First-principles data

Within PBEsol on r2SCAN+rVV10 geometries, (001)-oriented polar orthorhombic HfO2 (space group Pca2_1) between short-circuited (110)-oriented molybdenum electrodes (8 cation planes thick, bcc Mo strained to fit the film, abrupt single-domain model, polarization counted from cubic fluorite, with 1/2 H added for each outermost cation at its top interface, polarized toward the top interface) (remark: not checked against measurements) is found to have an E_z in the film (+z along the out-of-plane polarization) of 1.8 MV/cm. (001)-oriented polar orthorhombic Hf0.5Zr0.5O2 (space group Pca2_1) between short-circuited nitrogen-terminated TiN(111) electrodes (NaCl-type TiN strained onto a cation-ordered film of 8 cation planes, sharp-interface monodomain model, polarization relative to the cubic CaF₂-type structure) was studied in RPBE on r2SCAN+rVV10 geometries (remark: not checked against measurements; an electrode reconstructed), where its E_z in the film (+z along the out-of-plane polarization) equals 8.4 MV/cm. Within PBEsol on r2SCAN+rVV10 geometries, a PbTiO3(001) slab in the tetragonal P4mm phase between two O-terminated IrO2(110) contacts held at equal potential (11 cation planes thick, ending in PbO, rutile IrO2 strained to fit the film, single domain) (remark: not checked against measurements; an electrode reconstructed; an interface reacted) is found to have an E_z in the film (+z along the out-of-plane polarization) of -1.6 MV/cm. Within r2SCAN+rVV10, the short-circuited CoSi2/o-Hf0.5Zr0.5O2/CoSi2 heterostructure (polar Pca2_1 phase, Si-terminated electrodes, all layers (001)-oriented) (8 cation planes thick, ordered alloy, fluorite-type CoSi2 strained to fit the film, abrupt single-domain model, polarization counted from cubic fluorite, with 1/2 N added for each outermost cation at its top interface, polarized toward the top interface) (remark: not checked against measurements; the electrode is strained by up to 5.1%) is found to have an E_z in the film (+z along the out-of-plane polarization) of -2.7 MV/cm. Within TASK on r2SCAN+rVV10 geometries, a short-circuited Mo(001)/Hf0.5Zr0.5O2(001)/Mo(001) capacitor with the film in the ferroelectric Pca2_1 phase (single-domain ordered-alloy slab with 8 cation planes, bcc molybdenum strained to fit it, atomically abrupt interfaces, polarization measured from the cubic fluorite structure) (remark: not checked against measurements; the electrode is strained by up to 5.6%) is found to have an E_z in the film (+z along the out-of-plane polarization) of 2.7 MV/cm. a short-circuited WSi2(110)/ZrO2(001)/WSi2(110) capacitor with a ferroelectric Pca2_1 film (8 cation planes thick, tetragonal WSi2 strained to fit the film, abrupt single-domain model, polarization counted from cubic fluorite) was studied in RPBE on r2SCAN+rVV10 geometries (remark: not checked against measurements; the electrode is strained by up to 7.2%), where its E_z in the film (+z along the out-of-plane polarization) equals 5.8 MV/cm. a shorted capacitor of polar (Pca21) HfO2 (001) between Si-ended NiSi2(001) electrodes (8 cation planes thick, fluorite-type NiSi2 strained to fit the film, abrupt single-domain model, polarization counted from cubic fluorite) was studied in LDA on r2SCAN+rVV10 geometries (remark: not checked against measurements; the electrode is strained by up to 6.7%; an electrode reconstructed), where its E_z in the film (+z along the out-of-plane polarization) equals -0.4 MV/cm. a metal–ferroelectric–metal stack (P4mm PbZr0.5Ti0.5O3 (001) film, TiN (001) electrodes, short-circuited) (17 cation planes thick, ending in PbO, ordered alloy, rock-salt TiN strained to fit the film, abrupt single-domain model) was studied in TASK on r2SCAN+rVV10 geometries (remark: not checked against measurements; the electrode is strained by up to 5.5%; sensitive to spin; a band edge is near the Fermi level in r2SCAN+rVV10, so carriers may spill into the film), where its E_z in the film (+z along the out-of-plane polarization) equals 2.4 MV/cm. (001)-oriented polar orthorhombic Hf0.5Zr0.5O2 (space group Pca2_1) between short-circuited (110)-oriented tungsten electrodes (8 cation planes thick, ordered alloy, bcc W strained to fit the film, abrupt single-domain model, polarization counted from cubic fluorite, with Ti in place of all the outermost cations at its top interface, polarized toward the top interface) was studied in TASK on r2SCAN+rVV10 geometries (remark: not checked against measurements), where its E_z in the film (+z along the out-of-plane polarization) equals 3.9 MV/cm. (001)-oriented polar orthorhombic HfO2 (space group Pca2_1) between short-circuited (110)-oriented tungsten electrodes (8 cation planes thick, bcc W strained to fit the film, abrupt single-domain model, polarization counted from cubic fluorite, with 1 O removed for each outermost cation at its top interface, polarized away from the top interface) was studied in LDA on r2SCAN+rVV10 geometries (remark: not checked against measurements), where its E_z in the film (+z along the out-of-plane polarization) equals 3.5 MV/cm. Within r2SCAN+rVV10, a shorted capacitor of wurtzite Ga0.67Sc0.33N (0001) between Rh(111) electrodes (8 cation planes thick, ordered alloy with zigzag chains of the rarer cation, fcc Rh strained to fit the film, abrupt single-domain model) (remark: not checked against measurements) is found to have an E_z in the film (+z along the out-of-plane polarization) of 1.6 MV/cm. a shorted capacitor of wurtzite Al0.67Sc0.33N (0001) on Pt(111) and under Hf-ended HfN(111) (8 cation planes thick, ordered alloy with zigzag chains of the rarer cation, fcc Pt and rock-salt HfN strained to fit the film, abrupt single-domain model, polarized toward the top interface) was studied in PBEsol on r2SCAN+rVV10 geometries (remark: not checked against measurements; a band edge may be pinned at the Fermi level), where its E_z in the film (+z along the out-of-plane polarization) equals -6.9 MV/cm. Within RPBE on r2SCAN+rVV10 geometries, a shorted capacitor of tetragonal (P4mm) PbZr0.5Ti0.5O3 (001) between O-ended IrO2(101) electrodes (11 cation planes thick, ending in PbO, ordered alloy, rutile IrO2 strained to fit the film, single domain) (remark: not checked against measurements; the electrode is strained by up to 5.9%; an interface reacted) is found to have an E_z in the film (+z along the out-of-plane polarization) of -2.1 MV/cm. a shorted capacitor of tetragonal (P4mm) PbZr0.5Ti0.5O3 (001) between Au(001) electrodes (17 cation planes thick, ending in (Zr,Ti)O2, ordered alloy, fcc Au strained to fit the film, abrupt single-domain model) was studied in PBEsol on r2SCAN+rVV10 geometries (remark: not checked against measurements; sensitive to the k-mesh), where its E_z in the film (+z along the out-of-plane polarization) equals -3.4 MV/cm. the Mo(110)/wz-Al0.67Sc0.33N(0001)/Mo(110) heterostructure under short-circuit conditions (8 cation planes thick, ordered alloy with zigzag chains of the rarer cation, bcc Mo strained to fit the film, single domain, with In in place of all the outermost cations at its top interface, polarized away from the top interface) was studied in PBEsol on r2SCAN+rVV10 geometries (remark: not checked against measurements; an interface reacted), where its E_z in the film (+z along the out-of-plane polarization) equals -0.5 MV/cm. Within r2SCAN+rVV10, a shorted capacitor of polar (Pca21) ZrO2 (001) between CoAl(110) electrodes (8 cation planes thick, CsCl-type CoAl strained to fit the film, abrupt single-domain model, polarization counted from cubic fluorite) (remark: not checked against measurements; the electrode is strained by up to 6.5%; sensitive to spin) is found to have an E_z in the film (+z along the out-of-plane polarization) of 6.4 MV/cm. a metal-ferroelectric-metal stack of (001)-oriented P4mm PbZr0.5Ti0.5O3 and Cr(001) electrodes at zero bias (17 cation planes thick, ending in PbO, ordered alloy, bcc Cr strained to fit the film, abrupt single-domain model) was studied in PBEsol on r2SCAN+rVV10 geometries (remark: not checked against measurements; sensitive to spin; a band edge is near the Fermi level in r2SCAN+rVV10, so carriers may spill into the film), where its E_z in the film (+z along the out-of-plane polarization) equals 0.3 MV/cm. a shorted capacitor of tetragonal (P4mm) PbTiO3 (001) on SrO-ended SrRuO3(001) and under Ag(001) (17 cation planes thick, ending in TiO2, cubic perovskite SrRuO3 and fcc Ag strained to fit the film, abrupt single-domain model, polarized away from the top interface) was studied in r2SCAN+rVV10 (remark: not checked against measurements; the top electrode is strained by up to 5.0%; sensitive to the k-mesh; carriers spilled into the film in r2SCAN+rVV10, so barriers and fields reflect a pinned band edge, not the interface), where its E_z in the film (+z along the out-of-plane polarization) equals -3.9 MV/cm.